DFT results

Crystal, Space group, System, Theory, Remark, Result, observed
L10 CoPt, "P4/mmm, no. 123", "Co-site Si (SiCo), 1 in 16", r²SCAN, -, DOS near EF (about ±0.4 eV) 0.752 states/eV per atom; electron spin polarization in an energy window around EF -62.34 %; largest local magnetic moment (spin contribution) 2.232 μ_B, -
orthorhombic Nb5Ru6Pd, "Immm, no. 71", "(001) surface, 12.7 Å film", LDA, -, computed band-gap energy 0.0 eV, -
trigonal CdHgS2, "P3m1, no. 156", "(11-20) surface, 8.3 Å film", HSE06, doubtful: it includes the strain energy of another functional's geometry, E_surf 0.3 J/m2, -
orthorhombic SnGe11, "C222, no. 21", "neutral Ge self-interstitial (Ge(i)), 24-atom cell", LDA, -, DOS near EF (about ±0.4 eV) 0.271 states/eV per atom, -
tetragonal HfZr4C5, "I4/mmm, no. 139", "(110) surface, 9.3 Å film", HISS, -, computed band-gap energy 0.0 eV, -
Zr4CuN2, P21/m, "neutral Zr vacancy (3-fold site), 28-atom cell", N12, -, DOS near EF (about ±0.4 eV) 0.599 states/eV per atom, -
orthorhombic VGaO3, "Cmcm, no. 63", "(010) surface, 6.0 Å film", HSE06, not the ground state, E_vac − E_VBM 5.4 eV, -
tetragonal HfTi2Zn3, "P4/mmm, no. 123", "neutral Zn on the Ti site (ZnTi), 24-atom cell", PBEsol, -, computed energy gap between occupied and unoccupied states 0.000 eV, -
rhombohedral V2ZnN, "R-3m, no. 166", "neutral Zn vacancy (Vac(Zn)), 28-atom cell, from the pure elements", OFR2, doubtful: it includes the strain energy of another functional's geometry, defect formation enthalpy ΔHf 2.0 eV, -
tetragonal Cr3Si4, "I4/mmm, no. 139", "(110) surface, 4.3 Å film", mBEEF, -, DOS near EF (about ±0.2 eV) 0.451 states/eV per atom; electron spin polarization in an energy window around EF -13.50 %; largest local magnetic moment (spin contribution) 1.922 μ_B, -
monoclinic Pb2HgSnSe4, "P2/m, no. 10", -, LDA, doubtful: it includes the strain energy of another functional's geometry, formation energy per atom -0.4 eV per atom, -
cubic YFeF6, "Fm-3m, no. 225", "(001) surface, 12.3 Å film", HSE06, -, E_surf 0.6 J/m2, -
orthorhombic antimony oxysulfide (Sb2OS2), "Cmc21, no. 36", -, PBEsol, without LO-TO splitting, maximum zone-center phonon frequency (no LO-TO splitting) 462 cm^-1, -
BaMgLaRuO6, I-4, -, vdW-DF2, not the ground state, largest local magnetic moment (spin contribution) 1.900 μ_B, -
cubic SrIrSi, "P213, no. 198", "(001) surface, 12.9 Å film", SOGGA, doubtful: it includes the strain energy of another functional's geometry, E_surf 1.1 J/m2, -
monoclinic Pd4PtTe, "C2/m, no. 12", -, PBEsol, -, K0 188 GPa, -
orthorhombic CaMg4Rh, "Pmma, no. 51", -, r²SCAN, -, DOS near EF (about ±0.4 eV) 0.505 states/eV per atom, -
rhombohedral AuSb, "R-3m, no. 166", "Sb-site Sn (SnSb), 1 in 14", r²SCAN, -, DOS near EF (about ±0.4 eV) 0.425 states/eV per atom, -
β-gallium mononitride, -, "Ga-site Li (LiGa), 1 in 16", HSE06, -, computed largest energy gap near the Fermi level 2.862 eV; computed energy gap between occupied and unoccupied states 0.000 eV, "undoped GaN (zincblende, F-43m): band gap 3.3 eV (0 K)"
tetragonal HfVAl2, "P4/mmm, no. 123", "neutral C in an interstitial position (C(i)), 32-atom cell", LAK, -, DOS near EF (about ±0.4 eV) 0.615 states/eV per atom, -
trigonal molybdenum mononitride (MoN), "P31c, no. 159", "Mo-site Cu (CuMo) (site 1 of 2), 1 in 16", MACE-MPA-0 (machine-learned potential), -, substitution energy E_sub 2.1 eV, -
Fe2Ir5Ni2, -, "(001) surface slab, about 11 Å thick (on the ordered crystal's own axes), with Mn for the outermost Fe", r²SCAN, -, electron work function 5.0 eV, -
tetragonal CoPtNi2, "I4/mmm, no. 139", "Co-site Fe (FeCo), 1 in 8", r2SCAN+rVV10, -, DOS near EF (about ±0.4 eV) 0.947 states/eV per atom; electron spin polarization in an energy window around EF -70.61 %; total spin magnetic moment of the cell 33.31 μ_B; largest local magnetic moment (spin contribution) 3.257 μ_B, -
rhombohedral La2PbSnO6, "R3, no. 146", "O-site P (PO) (3-fold site), 1 in 24", HSE06, doubtful: the cell isn't fully relaxed, computed largest energy gap near the Fermi level 2.005 eV; computed energy gap between occupied and unoccupied states 1.238 eV; total spin magnetic moment of the cell 1 μ_B; largest local magnetic moment (spin contribution) 0.394 μ_B, -